Simulation summary

| Compound | Space group | Case | Theory | Remark | Result |
|---|---|---|---|---|---|
| monoclinic ZrO₂ | P2₁/c | Cu_{Zr}, charge +2, spin 3/2, about C1 symmetry, nucleus: O with 3 Zr at 2.08 to 2.16 Å, 6.09 Å from the atom with the most spin | r2SCAN on HSE06 geometries | a lower, rearranged state exists; the ground state is unsure; in a test radical the isotropic part was over 25% off the all-electron value | ¹⁷O hyperfine coupling (Axx + Ayy + Azz)/3 -3.97 MHz; ¹⁷O dipolar hyperfine coupling T (A∥ = a_iso + 2T) -3.79 MHz |
| baddeleyite-type HfO₂ | - | S_{O}, charge +3, spin 1/2, on the O site with 3 Hf at a mean 2.08 Å, about C1 symmetry, nucleus: O with 3 Hf at 2.06 to 2.15 Å, 2.53 Å from the atom with the most spin | r2SCAN on HSE06 geometries | this charge is never the stable one; in a test radical the isotropic part was over 25% off the all-electron value | ¹⁷O hyperfine coupling (Axx + Ayy + Azz)/3 -30.3 MHz; ¹⁷O dipolar hyperfine coupling T (A∥ = a_iso + 2T) -15.0 MHz |
| α-Al2O3 | R-3c | P on Al's site, charge -1, spin 1/2, about C3 symmetry, nucleus: O with 4 Al at 1.87 to 1.98 Å, 2.9 Å from the atom with the most spin, mean of 3 alike | r2SCAN on HSE06 geometries | in a test radical the isotropic part was over 25% off the all-electron value | ¹⁷O hyperfine coupling (Axx + Ayy + Azz)/3 -16.7 MHz; ¹⁷O dipolar hyperfine coupling T (A∥ = a_iso + 2T) -3.42 MHz |
| α-quartz SiO₂ | P3₂21 | Sn_{Si}-C_{O} complex, charge +1, spin 1/2, about C1 symmetry, nucleus: O with 2 Si at 1.62 Å, 3.04 Å from the atom with the most spin | r2SCAN on HSE06 geometries | this charge is never the stable one; in a test radical the isotropic part was over 25% off the all-electron value | ¹⁷O hyperfine coupling (Axx + Ayy + Azz)/3 -9.98 MHz; ¹⁷O dipolar hyperfine coupling T (A∥ = a_iso + 2T) -1.16 MHz |
| InGaZnO4 | P2/m | Li on Zn's site next to N on O's site, Ga and Zn ordered in rows, charge +1, spin 1/2, on the O site with 2 Ga and 2 Zn at a mean 2.03 Å, about C1 symmetry, nucleus: O with 2 Ga at 1.89 to 1.90 Å, 1 Li at 2.00 Å and 1 Zn at 2.21 Å, 3.35 Å from the atom with the most spin | PBEsol on HSE06 geometries | this charge is never the stable one | ¹⁷O hyperfine coupling (Axx + Ayy + Azz)/3 -7.94 MHz; ¹⁷O dipolar hyperfine coupling T (A∥ = a_iso + 2T) -4.33 MHz; e²qQ/h for ¹⁷O 4.32 MHz; Voronoi atomic spin population ρ 0.027 electrons |